First-principles data

crystal  symmetry  theory  remark  result
AuCu2Sn  P3m1  PET-OMat-S (machine-learned potential)  -  elastic stiffness coefficient c11 83.53 GPa; elastic stiffness coefficient c12 90.60 GPa; elastic stiffness coefficient c13 81.47 GPa; elastic stiffness coefficient c33 127.2 GPa; elastic stiffness coefficient c44 -4.14 GPa
Ir₃MoTi₄  P4/mmm  DFT (PBEsol)  doubtful: the cell is unstable against strain in DFT  elastic stiffness coefficient c11 212.8 GPa; elastic stiffness coefficient c12 293.2 GPa; elastic stiffness coefficient c13 163.6 GPa; elastic stiffness coefficient c33 382.4 GPa; elastic stiffness coefficient c44 65.68 GPa
HfGa2Al3  P-4m2  DFT (PBEsol)  doubtful: the cell is unstable against strain in DFT  elastic stiffness coefficient c11 145.0 GPa; elastic stiffness coefficient c12 36.66 GPa; elastic stiffness coefficient c13 67.04 GPa; elastic stiffness coefficient c33 189.6 GPa; elastic stiffness coefficient c44 -26.60 GPa
ZrSi₃C₄  P4̄m2  DFT (PBEsol)  doubtful: the cell is unstable against strain in DFT  elastic stiffness coefficient c11 403.0 GPa; elastic stiffness coefficient c12 41.16 GPa; elastic stiffness coefficient c13 131.8 GPa; elastic stiffness coefficient c33 330.4 GPa; elastic stiffness coefficient c44 -61.15 GPa
PbSiC  P3̄m1  HSE12s  doubtful: the cell is unstable against strain in DFT  elastic stiffness coefficient c11 100.2 GPa; elastic stiffness coefficient c12 36.37 GPa; elastic stiffness coefficient c13 17.80 GPa; elastic stiffness coefficient c33 85.03 GPa; elastic stiffness coefficient c44 -15.74 GPa
AgBS₂  I4̄2d  PET-OMAD-S (machine-learned potential)  -  elastic stiffness coefficient c11 149.7 GPa; elastic stiffness coefficient c12 91.96 GPa; elastic stiffness coefficient c13 84.41 GPa; elastic stiffness coefficient c33 111.1 GPa; elastic stiffness coefficient c44 -19.28 GPa; max. Γ phonon freq. (computed cell) 641.2 cm⁻¹
CuPd₂Mg  Fm3̄m  EAM (force field)  -  elastic stiffness coefficient c11 124.4 GPa; elastic stiffness coefficient c12 133.5 GPa; elastic stiffness coefficient c44 49.53 GPa
BaMg4La  F-43m  PET-OMat-S (machine-learned potential)  -  elastic stiffness coefficient c11 29.35 GPa; elastic stiffness coefficient c12 24.33 GPa; elastic stiffness coefficient c44 -0.56 GPa
CuCd₅  P4/mmm  PET-MAD-S 1.6 (machine-learned potential)  -  elastic stiffness coefficient c11 71.62 GPa; elastic stiffness coefficient c12 65.12 GPa; elastic stiffness coefficient c13 54.13 GPa; elastic stiffness coefficient c33 65.52 GPa; elastic stiffness coefficient c44 -0.07 GPa
Ag₃H₂F  I4/mmm  HSE06 hybrid DFT  doubtful: the cell is unstable against strain in DFT  elastic stiffness coefficient c11 35.61 GPa; elastic stiffness coefficient c12 29.01 GPa; elastic stiffness coefficient c13 52.95 GPa; elastic stiffness coefficient c33 196.3 GPa; elastic stiffness coefficient c44 -2.06 GPa
Mn₂CaO₈  P3̄m1  MACE-MPA-0+D3(BJ) (machine-learned potential)  -  elastic stiffness coefficient c11 51.49 GPa; elastic stiffness coefficient c12 20.44 GPa; elastic stiffness coefficient c13 9.88 GPa; elastic stiffness coefficient c33 33.23 GPa; elastic stiffness coefficient c44 -1.81 GPa
NiPd  Pm3̄m  HSE06 hybrid DFT  doubtful: the cell is unstable against strain in DFT  elastic stiffness coefficient c11 132.2 GPa; elastic stiffness coefficient c12 187.3 GPa; elastic stiffness coefficient c44 208.4 GPa
GaPd₂Y  Fm3̄m  PET-OMAD-S (machine-learned potential)  -  elastic stiffness coefficient c11 137.7 GPa; elastic stiffness coefficient c12 107.1 GPa; elastic stiffness coefficient c44 -21.74 GPa
Sn₃Ag₂  P3̄m1  MACE-MPA-0 (machine-learned potential)  -  elastic stiffness coefficient c11 49.24 GPa; elastic stiffness coefficient c12 46.44 GPa; elastic stiffness coefficient c13 40.09 GPa; elastic stiffness coefficient c33 46.79 GPa; elastic stiffness coefficient c44 4.99 GPa
NiPdZrGe  F4̄3m  SevenNet-0 (machine-learned potential)  doubtful: the cell is unstable against strain in DFT  elastic stiffness coefficient c11 117.7 GPa; elastic stiffness coefficient c12 148.9 GPa; elastic stiffness coefficient c44 -219.3 GPa
SnPb₂GeP₄  I4̄  HSE06 hybrid DFT  doubtful: the cell is unstable against strain in DFT  elastic stiffness coefficient c11 112.8 GPa; elastic stiffness coefficient c12 57.06 GPa; elastic stiffness coefficient c13 37.37 GPa; elastic stiffness coefficient c33 30.70 GPa; elastic stiffness coefficient c44 18.91 GPa
SiPtO₄  I4₁md  DFT (PBEsol)  doubtful: the cell is unstable against strain in DFT  elastic stiffness coefficient c11 524.0 GPa; elastic stiffness coefficient c12 56.18 GPa; elastic stiffness coefficient c13 164.6 GPa; elastic stiffness coefficient c33 683.3 GPa; elastic stiffness coefficient c44 140.8 GPa
ZrSiCSn  P3m1  MACE-MPA-0 (machine-learned potential)  doubtful: the cell is unstable against strain in DFT  elastic stiffness coefficient c11 110.9 GPa; elastic stiffness coefficient c12 69.33 GPa; elastic stiffness coefficient c13 44.53 GPa; elastic stiffness coefficient c33 201.0 GPa; elastic stiffness coefficient c44 -71.98 GPa
Ba2LaTaS6  R-3  HSE06 hybrid DFT  doubtful: the cell is unstable against strain in DFT  elastic stiffness coefficient c11 101.5 GPa; elastic stiffness coefficient c12 57.87 GPa; elastic stiffness coefficient c13 39.58 GPa; elastic stiffness coefficient c33 83.56 GPa; elastic stiffness coefficient c44 8.90 GPa
Ru₅Ge  P3̄m1  PET-OMat-S (machine-learned potential)  doubtful: the cell is unstable against strain in DFT  elastic stiffness coefficient c11 318.9 GPa; elastic stiffness coefficient c12 311.7 GPa; elastic stiffness coefficient c13 142.3 GPa; elastic stiffness coefficient c33 442.9 GPa; elastic stiffness coefficient c44 42.07 GPa
BaNa₂SiS₄  I4̄2m  PET-OMAD-S+D3(BJ) (machine-learned potential)  -  elastic stiffness coefficient c11 80.10 GPa; elastic stiffness coefficient c12 22.36 GPa; elastic stiffness coefficient c13 23.46 GPa; elastic stiffness coefficient c33 58.76 GPa; elastic stiffness coefficient c44 14.45 GPa
AlNaS₂  P4̄m2  PET-OMAD-S (machine-learned potential)  -  elastic stiffness coefficient c11 91.40 GPa; elastic stiffness coefficient c12 10.71 GPa; elastic stiffness coefficient c13 31.80 GPa; elastic stiffness coefficient c33 81.35 GPa; elastic stiffness coefficient c44 -1.67 GPa
ZnAu₂Ni  I4̄m2  MACE-MPA-0 (machine-learned potential)  -  elastic stiffness coefficient c11 139.7 GPa; elastic stiffness coefficient c12 144.7 GPa; elastic stiffness coefficient c13 117.2 GPa; elastic stiffness coefficient c33 173.2 GPa; elastic stiffness coefficient c44 35.39 GPa
Mg₃BAsO₃  P6₃/mmc  PET-OMAD-S+D3(BJ) (machine-learned potential)  -  elastic stiffness coefficient c11 -15.67 GPa; elastic stiffness coefficient c12 273.3 GPa; elastic stiffness coefficient c13 34.41 GPa; elastic stiffness coefficient c33 149.9 GPa; elastic stiffness coefficient c44 70.09 GPa
MoK₂F₅  P4/mmm  PET-OMat-S (machine-learned potential)  not the ground state  elastic stiffness coefficient c11 30.16 GPa; elastic stiffness coefficient c12 5.17 GPa; elastic stiffness coefficient c13 5.29 GPa; elastic stiffness coefficient c33 131.9 GPa; elastic stiffness coefficient c44 -5.30 GPa
CdPbTe₂  P3m1  rVV10  doubtful: the cell is unstable against strain in DFT  elastic stiffness coefficient c11 36.54 GPa; elastic stiffness coefficient c12 28.16 GPa; elastic stiffness coefficient c13 14.63 GPa; elastic stiffness coefficient c33 55.71 GPa; elastic stiffness coefficient c44 -1.62 GPa
Ta₂HfO₄  I4₁/amd  DFT (PBEsol)  doubtful: the cell is unstable against strain in DFT  elastic stiffness coefficient c11 488.6 GPa; elastic stiffness coefficient c12 224.1 GPa; elastic stiffness coefficient c13 150.7 GPa; elastic stiffness coefficient c33 397.2 GPa; elastic stiffness coefficient c44 -4.90 GPa
NaAgZnS2  P3m1  DFT (PBEsol)  doubtful: the cell is unstable against strain in DFT  elastic stiffness coefficient c11 51.73 GPa; elastic stiffness coefficient c12 48.61 GPa; elastic stiffness coefficient c13 22.13 GPa; elastic stiffness coefficient c33 57.41 GPa; elastic stiffness coefficient c44 -2.09 GPa
AlWNb₂  Fm3̄m  DFT (PBEsol)  doubtful: the cell is unstable against strain in DFT  elastic stiffness coefficient c11 184.9 GPa; elastic stiffness coefficient c12 203.7 GPa; elastic stiffness coefficient c44 75.17 GPa
WMgO₄  I4₁/a  DFT-LDA  doubtful: the cell is unstable against strain in DFT  elastic stiffness coefficient c11 163.4 GPa; elastic stiffness coefficient c12 109.3 GPa; elastic stiffness coefficient c13 85.35 GPa; elastic stiffness coefficient c33 161.8 GPa; elastic stiffness coefficient c44 6.95 GPa
Rh₃NaB  P6/mmm  PET-OMAD-S (machine-learned potential)  -  elastic stiffness coefficient c11 250.3 GPa; elastic stiffness coefficient c12 108.8 GPa; elastic stiffness coefficient c13 96.12 GPa; elastic stiffness coefficient c33 339.4 GPa; elastic stiffness coefficient c44 -24.47 GPa
Ba2CuSi  R3m  PET-OMAD-S (machine-learned potential)  -  elastic stiffness coefficient c11 51.22 GPa; elastic stiffness coefficient c12 4.69 GPa; elastic stiffness coefficient c13 0.00 GPa; elastic stiffness coefficient c33 0.07 GPa; elastic stiffness coefficient c44 -0.02 GPa